Computed values

Calculations on CrPSe2S2 (space group C2/m) with r2SCAN+rVV10 yield an electron mass (along b) of 0.48 m_e, an electron mass (at 2° from the normal to the bc plane) of 0.73 m_e and an electron mass (at 2° from c) of 3.7 m_e.